DFT results

amorphous Al2O3 with 7.2 OH per nm², reaction O-H* + Hf(NMe2)4 → O-Hf(NMe2)3* + HNMe2 (Hf(NMe2)4 = tetrakis(dimethylamido)hafnium) at a full inhibitor layer of butylphosphonic acid (bound by BuPO3H2 + OH* → PC4H10O3* + H2O; 5.4 per nm²), 1.11 nm² cell; rev-vdW-DF2//r²SCAN+rVV10 (remark: not checked against measurements; from a constrained structure, not a true saddle; one patch of a glass that a learned potential made; the reference layer relaxed to a lower form; the slab has a lower form); transition-state energy (relative to the separated reactants) 14.29 eV; activation barrier (from the adsorbed state) 14.88 eV
amorphous HfO2 with 6.7 OH per nm², reaction O-H* + Hf(NMe2)4 → O-Hf(NMe2)3* + HNMe2 (Hf(NMe2)4 = tetrakis(dimethylamido)hafnium) at a full inhibitor layer of butylphosphonic acid (bound by BuPO3H2 + OH* → PC4H10O3* + H2O; 3.3 per nm²), 1.19 nm² cell; rev-vdW-DF2//r²SCAN+rVV10 (remark: not checked against measurements; from a constrained structure, not a true saddle; one patch of a glass that a learned potential made); transition-state energy (relative to the separated reactants) 1.88 eV; activation barrier (from the adsorbed state) 2.58 eV; shift of the transition-state energy by the inhibitor (inhibited less uninhibited surface, each at its best site) 3.55 eV
bare Ru(0001), reaction Ru(PhEt)(Et-chd) → Ru(PhEt)* + Et-chd* (Ru(PhEt)(Et-chd) = (1-ethyl-1,4-cyclohexadiene)(ethylbenzene)ruthenium) at a full inhibitor layer of acetic acid (bound by AcOH → C2H3O2* + ½ H2; 7.6 per nm²), 1.57 nm² cell; r²SCAN+rVV10 (remark: not checked against measurements; a structure isn't fully relaxed; a surface atom is drawn up, over an unknown barrier; from a constrained structure, not a true saddle; its electronic state is in doubt); transition-state energy (relative to the separated reactants) 5.97 eV; activation barrier (from the adsorbed state) 6.51 eV; shift of the transition-state energy by the inhibitor (inhibited less uninhibited surface, each at its best site) 8.08 eV
hydroxylated monoclinic ZrO2(-111), with 4.5 bridging OH per nm², reaction BuPO3H2 → O2P(OH)Bu* + H* (by O-H scission; BuPO3H2 = butylphosphonic acid), 1.33 nm² cell; optB88-vdW//r²SCAN+rVV10 (remark: r2SCAN+rVV10 missed its lab check on barriers; a lower path may exist); transition-state energy (relative to the separated reactants) -2.43 eV
hydrogenated a-Si containing 10 atomic percent hydrogen (represented by H12Si108), reaction Si-H + H2 → Si-H + H2 of one molecule with one Si-H bond, at one 1.49 Å bond picked for a low transition state, with the attacked Si bonded to 2 H and 2 Si, and the leaving H to 1 Si; r²SCAN+rVV10 (remark: barely checked against measurements; a learned potential made the glass; other bonds change too; some cells of the glass have a lower form; probably about 0.2 eV too low, to judge by coupled cluster on molecules; the highest of 2 saddles; a higher saddle may lie on the way); transition-state energy (relative to the free gas and the empty glass) 1.89 eV
clean W(110), reaction [C6H5N3]* + Mo(CO)6 → [C6H5N3]Mo(CO)5* + CO at a full inhibitor layer of benzotriazole (bound by benzotriazole → C6H5N3*; 2.0 per nm²), 1.48 nm² periodic slab model; optB88-vdW//r²SCAN+rVV10 (remark: not checked against measurements); transition-state energy (relative to the separated reactants) 0.59 eV; activation barrier (from the adsorbed state) 1.24 eV; reaction energy (from the separated reactants to the adsorbed products) -2.09 eV; reaction energy (from the separated reactants to the separated products) -0.12 eV
amorphous TiO2 with 4.1×10¹⁴ OH/cm², reaction [C4H10O3P]* + Ru(tmm)(CO)3 → [C4H10O3P]Ru(tmm)(CO)2* + CO (Ru(tmm)(CO)3 = tricarbonyl(trimethylenemethane)ruthenium) at a full inhibitor layer of butylphosphonic acid (bound by BuPO3H2 + OH* → PC4H10O3* + H2O; 3.4 per nm²), less one molecule per cell,, 1.46 nm² periodic slab model; HSE06-D3(BJ)//r²SCAN+rVV10 (remark: not checked against measurements; a lower path may exist; a spectator ligand has slipped on or left its metal; from a constrained structure, not a true saddle; one patch of a glass that a learned potential made; the constraint may raise the top; the reference layer relaxed to a lower form; the true top may be higher); transition-state energy (relative to the separated reactants) 1.41 eV; activation barrier (from the adsorbed state) 1.97 eV
Cu2O(100) with 5.6 bridging OH per nm² (a model of copper's native oxide), reaction O-H* + MoCl5 → O-MoCl4* + HCl at a full inhibitor layer of butylphosphonic acid (bound by BuPO3H2 + OH* → PC4H10O3* + H2O; 5.6 per nm²), less one molecule per cell,, 1.43 nm² cell; HSE06-D3(BJ)//r²SCAN+rVV10 (remark: not checked against measurements; a higher saddle may lie on the way; a surface atom is drawn up, over an unknown barrier; an unconfirmed saddle; the reference layer relaxed to a lower form); transition-state energy (relative to the separated reactants) -0.13 eV; shift of the transition-state energy by the inhibitor (inhibited less uninhibited surface, each at its best site) 1.87 eV
clean Cu(111), reaction HfCl4 → HfCl3* + Cl* at a full inhibitor layer of butyl(dimethylamino)dimethylsilane (bound by SiMe2(nBu)(NMe2) → SiC8H20N* + ½ H2; 1.3 per nm²), less one molecule per cell,, 1.48 nm² periodic slab model; r²SCAN+rVV10 (remark: not checked against measurements); transition-state energy (relative to the separated reactants) -1.43 eV; activation barrier (from the adsorbed state) 0.11 eV; shift of the transition-state energy by the inhibitor (inhibited less uninhibited surface, each at its best site) -0.32 eV; reaction energy (from the separated reactants to the adsorbed products) -1.49 eV
amorphous Ta2O5 with 4.7×10¹⁴ OH/cm², reaction Ru(tmm)(CO)3 → Ru(tmm)(CO)2* + CO (Ru(tmm)(CO)3 = tricarbonyl(trimethylenemethane)ruthenium) at a full inhibitor layer of (dimethylamino)trimethylsilane (bound by SiMe3(NMe2) + H* → SiC3H9* + C2H7N; 3.9 per nm²), 1.27 nm² periodic slab model; optB88-vdW//r²SCAN+rVV10 (remark: not checked against measurements; from a constrained structure, not a true saddle; one patch of a glass that a learned potential made; the slab has a lower form); transition-state energy (relative to the separated reactants) 5.45 eV; activation barrier (from the adsorbed state) 6.18 eV; shift of the transition-state energy by the inhibitor (inhibited less uninhibited surface, each at its best site) 4.91 eV
clean Mo(110), reaction SiH3(NiPr2) → SiH2(NiPr2)* + H* (SiH3(NiPr2) = (diisopropylamino)silane) at a full inhibitor layer of butanethiol (bound by BuSH → C4H9S* + ½ H2; 5.9 per nm²), less one molecule per cell,, 1.54 nm² periodic slab model; optB88-vdW//r²SCAN+rVV10 (remark: not checked against measurements; the top may be a constrained point on the way into the layer); transition-state energy (relative to the separated reactants) 0.58 eV
clean Pt(111), reaction Ru(tmm)(CO)3 → C7H5O3Ru* + H* (by C-H scission; Ru(tmm)(CO)3 = tricarbonyl(trimethylenemethane)ruthenium) at a full inhibitor layer of ethanol (bound by EtOH → C2H5O* + ½ H2; 4.2 per nm²), less one molecule per cell,, 1.67 nm² periodic slab model; optB88-vdW//r²SCAN+rVV10 (remark: not checked against measurements); transition-state energy (relative to the separated reactants) 0.62 eV; activation barrier (from the adsorbed state) 1.41 eV; shift of the transition-state energy by the inhibitor (inhibited less uninhibited surface, each at its best site) 2.83 eV; reaction energy (from the separated reactants to the adsorbed products) 0.18 eV
amorphous SiO2 of low density, reaction Si-O + H2O → Si-OH + H-O of one molecule with one Si-O bond, at one 1.63 Å bond picked for a low transition state, with the attacked Si bonded to 4 O, and the leaving O to 2 Si at an angle of 125° to the bond; r²SCAN+rVV10 (remark: barely checked against measurements; the glass is a bond-switching model; probably about 0.2 eV too low, to judge by coupled cluster on molecules); transition-state energy (relative to the free gas and the empty glass) 0.39 eV; activation barrier (from the molecule's lowest state beside the bond) 0.95 eV
clean (100) surface of TiN, reaction [CH3O]* + Ru(tmm)(CO)3 → [CH3O]Ru(tmm)(CO)2* + CO (Ru(tmm)(CO)3 = tricarbonyl(trimethylenemethane)ruthenium) at a full inhibitor layer of trimethoxy(propyl)silane (bound by Si(nPr)(OMe)3 → SiC5H13O2* + CH3O*; 1.7 per nm²), 1.78 nm² periodic slab model; rev-vdW-DF2//r²SCAN+rVV10 (remark: not checked against measurements; from a constrained structure, not a true saddle; the constraint may raise the top); transition-state energy (relative to the separated reactants) 2.06 eV
amorphous Si3N4 with 4.3 NH2 and 4.3 NH per nm², carrying the product of N-H* + Mo(NtBu)2(NMe2)2 → N-Mo(NtBu)2(NMe2)* + HNMe2, reaction Mo(NtBu)2(NMe2)* + H2 → MoH(NtBu)2* + HNMe2, 2.33 nm² periodic slab model; r²SCAN+rVV10 (remark: not checked against measurements; its edge-sharing tetrahedra may be unusually reactive; one patch of a glass that a learned potential made; the reference surface relaxed to a lower form; the slab has a lower form); transition-state energy (relative to the separated reactants) 1.24 eV; reaction energy (from the separated reactants to the adsorbed products) 0.14 eV; reaction energy (from the separated reactants to the separated products) 0.75 eV; desorption energy of the gaseous product 0.61 eV
methyl-terminated OSG (SiCOH) with Me/Si ≈ 0.33 (Si30C10O55H30 cell), reaction Si-CH3 + HF → Si-F + CH4 of one molecule with one Si-CH3 bond, lowest among the bonds of this kind examined; rev-vdW-DF2 on r²SCAN+rVV10 geometries (remark: barely checked against measurements; the glass is a bond-switching model; probably about 0.2 eV too low, to judge by coupled cluster on molecules); transition-state energy (relative to the free gas and the empty glass) 1.27 eV
amorphous GeS2, reaction Ge-S + H2O → Ge-OH + H-S of one molecule with one Ge-S bond, at one 2.15 Å bond picked for a low transition state, with the attacked Ge bonded to 3 S, and the leaving S to 2 Ge at an angle of 105° to the bond; r²SCAN on r²SCAN+rVV10 geometries (remark: barely checked against measurements; a learned potential made the glass; probably about 0.2 eV too low, to judge by coupled cluster on molecules; the attacked bond doesn't fully break); transition-state energy (relative to the free gas and the empty glass) -0.11 eV; activation barrier (from the molecule's lowest state beside the bond) 1.15 eV
amorphous WO3 with 4.1 OH per nm² (a model of tungsten's native oxide), reaction MoCl5 → MoCl4* + Cl* at a full inhibitor layer of (dimethylamino)trimethylsilane (bound by SiMe3(NMe2) + H* → SiC3H9* + C2H7N; 2.7 per nm²), less one molecule per cell,, 1.46 nm² cell; r²SCAN+rVV10 (remark: not checked against measurements; from a constrained structure, not a true saddle; one patch of a glass that a learned potential made); transition-state energy (relative to the separated reactants) -0.57 eV; activation barrier (from the adsorbed state) 0.32 eV; shift of the transition-state energy by the inhibitor (inhibited less uninhibited surface, each at its best site) 0.17 eV
OH-terminated disordered RuO2 layer on Ru(0001) at 3.8 OH/nm², modelling native ruthenium oxide, reaction MoF6 → MoF5* + F*, 1.57 nm² periodic slab model; RPBE//r²SCAN+rVV10 (remark: r2SCAN+rVV10 missed its lab check on barriers; a lower path may exist; a structure isn't fully relaxed; its electronic state is in doubt; one patch of a glass that a learned potential made; the saddle may be that of another motion); transition-state energy (relative to the separated reactants) 0.71 eV
a-SiC:H with 42 at.% H (modeled as Si40C44H60), reaction Si-CH3 + H2 → Si-H + CH4 of one molecule with one Si-CH3 bond, single typical site, bond length 1.86 Å, first shell of target Si: 4 C, of leaving C: 3 H and 1 Si, angles to the bond at C: 107°, 113°, 114°; PBE0-D3(BJ) on r²SCAN+rVV10 geometries (remark: barely checked against measurements; the glass is a bond-switching model; other bonds change too; probably about 0.2 eV too low, to judge by coupled cluster on molecules); transition-state energy (relative to the free gas and the empty glass) 2.87 eV; activation barrier (from the molecule's lowest state beside the bond) 2.95 eV
amorphous SiN:H containing 20 at.% hydrogen (modeled as Si44N62H26), reaction Si-N + HF → Si-F + H-N of one molecule with one Si-N bond, attack at the Si of one SiN4 unit, 1.8 Å bond taken as typical, leaving N shared by 3 Si at 113° and 140° to this bond; r²SCAN on r²SCAN+rVV10 geometries (remark: barely checked against measurements; the glass is a bond-switching model; probably about 0.2 eV too low, to judge by coupled cluster on molecules; the attacked bond doesn't fully break; a higher saddle may lie on the way); transition-state energy (relative to the free gas and the empty glass) 1.13 eV; activation barrier (from the molecule's lowest state beside the bond) 1.22 eV
amorphous InGaZnO4 with 6.9×10¹⁴ OH/cm², reaction O-[C3H9Si]* + HfCl4 → O-HfCl3* + [C3H9Si]Cl at a full inhibitor layer of (dimethylamino)trimethylsilane (bound by SiMe3(NMe2) + H* → SiC3H9* + C2H7N; 3.4 per nm²), 1.16 nm² periodic slab model; rev-vdW-DF2//r²SCAN+rVV10 (remark: not checked against measurements; one patch of a glass that a learned potential made; the slab has a lower form); transition-state energy (relative to the separated reactants) 1.68 eV; activation barrier (from the adsorbed state) 2.00 eV; reaction energy (from the separated reactants to the adsorbed products) 1.61 eV; reaction energy (from the separated reactants to the separated products) -0.08 eV
Si32C16O48H32 supercell representing OSG (SiCOH) with one CH2 bridge per three oxygen bridges, reaction Si-O + HBr → Si-Br + H-O of one molecule with one Si-O bond, 3 typical bonds, averaged; r²SCAN on r²SCAN+rVV10 geometries (remark: barely checked against measurements; the glass is a bond-switching model; probably about 0.2 eV too low, to judge by coupled cluster on molecules; at some sites the attacked bond doesn't fully break); transition-state energy (relative to the free gas and the empty glass) 1.82 eV; activation barrier (from the molecule's lowest state beside the bond) 1.46 eV
wurtzite CoO(0001) with 5.7 bridging OH per nm² (a model of cobalt's native oxide), reaction C6H6N* + H2 → aniline + H* at a full inhibitor layer of aniline (bound by aniline + OH* → C6H6N* + H2O; 3.6 per nm²), 1.40 nm² cell; rev-vdW-DF2//r²SCAN+rVV10 (remark: r2SCAN+rVV10 missed its lab check on layers' densities and losses; the reference surface relaxed to a lower form; the surface rearranged as it relaxed; this method nearly closes the oxide's gap); transition-state energy (relative to the separated reactants) 0.37 eV; reaction energy (from the separated reactants to the adsorbed products) -0.08 eV; reaction energy (from the separated reactants to the separated products) 0.55 eV; desorption energy of the gaseous product 0.63 eV